[r2SCAN] In1 Ni1 Tm1 (#189): wavelength of the dip in reflectivity = 450 nm, minimum reflectance of the dip = 47 %
[r2SCAN] Cu1 Hf1 Ni1 (#107): wavelength of the dip in reflectivity = 440 nm, minimum reflectance of the dip = 44 %
[r2SCAN] Hf4 In3 (#191): wavelength of the dip in reflectivity = 630 nm, minimum reflectance of the dip = 50 %
[r2SCAN] TiIr5Al4 (P4/mmm): wavelength of the dip in reflectivity = 390 nm, minimum reflectance of the dip = 42 %
[r2SCAN] Mg5 Y2 (#72): wavelength of the dip in reflectivity = 390 nm, minimum reflectance of the dip = 48 %
[r2SCAN] Ca2 In2 Mg1 (#127): wavelength of the dip in reflectivity = 440 nm, minimum reflectance of the dip = 44 %
[r2SCAN] Al1 Pt3 Si5 (#15): wavelength of the dip in reflectivity = 510 nm, minimum reflectance of the dip = 32 %
[r2SCAN] Zr4InPN2 (P-6m2): wavelength of the dip in reflectivity = 460 nm, minimum reflectance of the dip = 51 %
[r2SCAN] ThRhP (P63/mmc): wavelength of the dip in reflectivity = 630 nm, minimum reflectance of the dip = 39 %
[r2SCAN] S2 Se1 Zr2 (#15): wavelength of the dip in reflectivity = 480 nm, minimum reflectance of the dip = 22 %
[r2SCAN] Ga4 Ni1 Pt1 (#123): wavelength of the dip in reflectivity = 480 nm, minimum reflectance of the dip = 45 %
[r2SCAN] Y5Ge3C (P63/mcm): wavelength of the dip in reflectivity = 670 nm, minimum reflectance of the dip = 40 %
[r2SCAN] Al3 Cu1 Sc2 (#25): wavelength of the dip in reflectivity = 400 nm, minimum reflectance of the dip = 41 %
[r2SCAN+rVV10] Sb2Se (C2/m): wavelength of the dip in reflectivity = 670 nm, minimum reflectance of the dip = 67 %
[r2SCAN] Co4 Mo1 Ta1 (#216): wavelength of the dip in reflectivity = 480 nm, minimum reflectance of the dip = 56 %
[r2SCAN] TmTiGe (P4/nmm): wavelength of the dip in reflectivity = 690 nm, minimum reflectance of the dip = 41 %